optB88-vdW//r2SCAN+rVV10 predicts that the reaction MoO2Cl2 → MoO2Cl* + Cl* at a full inhibitor layer of benzaldehyde (bound by benzaldehyde → C7H5O* + ½ H2; 2.0 per nm²) on bare (110) face of molybdenum (1.54 nm² of surface per supercell) (remark: not checked against measurements; the inhibitors move aside, over an unknown barrier) has a reaction energy (from the separated reactants to the adsorbed products) of -1.36 eV.

RPBE//rev-vdW-DF2 predicts that the reaction H2* → 2 H* on Ru(0001) precovered with 2.9 tmm per nm² (1.02 nm² cell, tmm: trimethylenemethane) (remark: not checked against measurements; an adsorbed state may be short-lived) has a reaction energy (each species adsorbed separately) of -0.48 eV.

optB88-vdW//r2SCAN+rVV10 gives the reaction N-H* + MoOF4 → N-MoOF3* + HF at a full inhibitor layer of acetic acid (bound by AcOH + NH2* → C2H3O2* + NH3; 4.3 per nm²) on amorphous Si3N4 with 4.3×10¹⁴ cm⁻² NH2 and 4.3×10¹⁴ cm⁻² NH (1.16 nm² of surface per supercell) (remark: not checked against measurements; its edge-sharing tetrahedra may be unusually reactive; one patch of a glass that a learned potential made; the slab has a lower form) a reaction energy (from the separated reactants to the adsorbed products) of -0.71 eV and a reaction energy (from the separated reactants to the separated products) of -0.13 eV.

RPBE//rev-vdW-DF2 gives the surface reaction Mo(NH2)(PF3)(ads) → Mo(NH)(PF3)(ads) + H(ads) on the Mo/N-terminated (001) plane of β-Mo2N (remark: this method puts whole depositions too far uphill) a reaction energy (each species adsorbed separately) of 0.09 eV.

RPBE//rev-vdW-DF2 gives the reaction Cu(iPr-amd)* → Cu(CH3CH(CH3)NC(CH3)NC(CH3)CH3)* + H* on Cu(111) (iPr-amd: N,N'-diisopropylacetamidinate) (remark: this method puts whole depositions too far uphill) a reaction energy (each species adsorbed separately) of -0.53 eV.

RPBE//rev-vdW-DF2 gives oxygen atom transfer from adsorbed RhO(Me-amd) to the Rh(111) surface leaving adsorbed Rh(Me-amd) (Me-amd: N,N'-dimethylacetamidinate) (remark: this method puts whole depositions too far uphill) a reaction energy (each species adsorbed separately) of -0.09 eV.

r2SCAN+rVV10 gives the reaction APTES → SiC9H23NO3(H)* (in which the surface's O-H bond parts, with what it took from the surface in brackets; APTES = (3-aminopropyl)triethoxysilane) on a-SiO2 slab with 4.1 surface OH per nm² (1.45 nm² of surface per supercell) (remark: not checked against measurements; one patch of a glass that a learned potential made; the slab has a lower form) a reaction energy (from the separated reactants to the adsorbed products) of -1.96 eV.

RPBE//rev-vdW-DF2 predicts that the surface step Si2H6* + Cl* ⟶ SiH3SiH2* + HCl* on tetragonal WSi2(112) terminated by Si (remark: not checked against measurements) has a reaction energy (each species adsorbed separately) of 0.57 eV.

optB88-vdW//r2SCAN+rVV10 predicts that the reaction SiMe2(NMe2)2 → C6H17N2Si* + H* (by C-H scission, with the H going to the surface's N; SiMe2(NMe2)2 = bis(dimethylamino)dimethylsilane) on bare TiN(100) surface (1.16 nm² of surface per supercell) (remark: not checked against measurements) has a reaction energy (from the separated reactants to the adsorbed products) of -0.12 eV.

optB88-vdW//rev-vdW-DF2 predicts that the elementary step cyclo[CH2CH2CH2CH2CH]* → cyclo[CH2CH2CH2CHCH]* + H* on ScSi(010) (Sc/Si termination, lattice parameters c < a < b) (remark: not checked against measurements; the program warned about an electronic state) has a reaction energy (each species adsorbed separately) of 0.33 eV.

HSE06-D3(BJ)//r2SCAN+rVV10 with a ωB97M-V cluster correction predicts that the etch step (*Si)Si(OH)3 + H2O(g) + H2O(g) → *SiH + H2O(g) + Si(OH)4(g) (H2O breaking the last Si-Si back bond, with a second H2O as the proton's relay; once the site has reacted with 2 H2O) on Si(111) surface with each topmost Si atom bonded to one H atom (simulation box with 1.15 nm² in-plane area) (remark: not checked against measurements; may include the relief of strain in an etched pit) has a reaction energy (from the separated reactants to the separated products) of -1.44 eV, a reaction energy (from the separated reactants to the adsorbed products, before desorption) of -2.24 eV and a desorption energy of both gaseous products of 0.80 eV.

r2SCAN+rVV10//rev-vdW-DF2 predicts that the reaction Pt(CH3)(CO)2* → Pt(CH3)(CO)* + CO* on Si-terminated PtSi(011) (axes b < a < c) (remark: this method puts whole depositions too far uphill; a pose with a barely broken bond is lower) has a reaction energy (each species adsorbed separately) of -0.27 eV.